DFT results

Task: estimate the LDA on r²SCAN+rVV10 geometries result for a vacuum-separated ZrO2 (-111) slab containing 6 cation layers and constructed from the monoclinic structure (space group P21/c) (with 2 H2O taken up on each face, doped with 1 Al for Zr and 1 interstitial H per 44 Å² cell, dopants in the outermost cation layer) (remark: not checked against measurements).
Answer: energy of solution of aluminum from corundum and H2O, forming monoclinic ZrO2 -0.099 eV per Al